Simulation summary

Cu5 Pd4 Sb1 (space group P-1, triclinic) was studied in r2SCAN, where its root-mean-square Fermi velocity equals 6.64 10⁵ m/s, its plasma frequency along a equals 5.76 eV, its plasma frequency along b equals 4.35 eV and its plasma frequency along c equals 4.37 eV.
Within Eliashberg theory (on r²SCAN's linear response, with PBEsol's spin-orbit correction), Ge2 K1 Pt2 (space group C2/c, monoclinic) is found to have a product of λ and the phonons' mean square energy in r2SCAN, with any correction for spin-orbit coupling of 87 meV² and a logarithmic mean energy of the phonons that couple of 9.7 meV.
Cl2 Cu5 O12 Se4 (space group P21/c, monoclinic) was studied in r²SCAN+U, where its formation energy equals -0.87 eV/atom.
Within r2SCAN, N3 Sc2 Ti2 (space group C2/m, monoclinic) is found to have a volume of 11.9 Å³/atom.
Within PBEsol, MgCoNi (space group Imma) is found to have a phonon-limited resistivity at 300 K along the best direction of 11.94 μΩ cm, a mean spin polarisation of a current that phonons alone scatter of 76 %, a size of the mean spin polarisation of a current that phonons alone scatter of 76 % and a largest spin polarisation along any direction of a current that phonons alone scatter of 84 %.
Within HSE06, Cd2 O1 S1 (space group I-42d, tetragonal) is found to have a volume of 20.3 Å³/atom.
Within r²SCAN, with independent particles, C1 Ge1 Mn3 (space group Pm-3m, cubic) is found to have a film's extinction coefficient k at 193 nm of 2.14 and a film's refractive index n at 193 nm of 1.56.
The (10-1) face of O8 P2 Sn1 Sr1 (space group C2/c, monoclinic) was studied in r2SCAN, where its surface energy equals 0.95 J/m2.